Calculated properties

CuSnO₂ (P4mm), sheet, 4-layer stack
functional: PBE+D3(BJ)
remark: doubtful
work function Φ: 5.2 eV

Co₂Ru, (100) film, thickness ≈ 9 Å, indexed as {10-12} in the underlying hexagonal cell, Al substituted for the outermost Co
functional: PBEsol
work function Φ: 4.5 eV

rock-salt InN, (001) slab, 7.1 Å thick
functional: PBE+SOC
work function Φ: 4.2 eV

B1 BiY, (001) slab, 15.6 Å thick
functional: PBE
work function Φ: 4.0 eV

C16 NiZr₂ (I4/mcm), (101) slab, 10.0 Å thick
functional: PBEsol
work function Φ: 3.6 eV

face-centered cubic Ru, (311) slab, 9.2 Å thick
functional: optB88-vdW
work function Φ: 4.7 eV
experiment: Ru (hexagonal close packed, P63/mmc): work function = 4.71 eV

VMoN2 (P-3m1), (10-10) surface, 4.9 Å film
functional: LDA
work function Φ: 4.7 eV

Ni₂CoFe₂ (I4/mmm), (110) slab, 7.0 Å thick
functional: r2SCAN
work function Φ: 4.6 eV

fcc Li, (110) slab, 9.2 Å thick
functional: PBE
work function Φ: 2.4 eV
experiment: Li (bcc, Im-3m): work function = 2.93 eV (298 K)

ZnCuSe₂ (R3m), (11-20) slab, 5.8 Å thick
functional: PBEsol
work function Φ: 5.7 eV

AlNiCoRu (F-43m), (110) slab, 4.1 Å thick
functional: PBEsol
work function Φ: 4.7 eV

NaBa3N (P63/mmc), (11-20) surface, 12.5 Å film
functional: r2SCAN+D3(BJ)
work function Φ: 2.6 eV

TiS2 (P-3m1), sheet, 2 layers
functional: LDA
work function Φ: 6.0 eV

marcasite FeTe2 (Pnnm), (001) surface, 3.9 Å film
functional: r2SCAN
remark: doubtful
work function Φ: 4.8 eV

GeSSe, neutral Se vacancy in a sheet, under -1% of biaxial strain in its plane, 36-atom cell
functional: LDA
remark: doubtful
work function Φ: 5.4 eV

B1 ZrC, (001) slab, 14.0 Å thick
functional: LDA
work function Φ: 4.5 eV
experiment: ZrC (Fm-3m): work function = 3.8 eV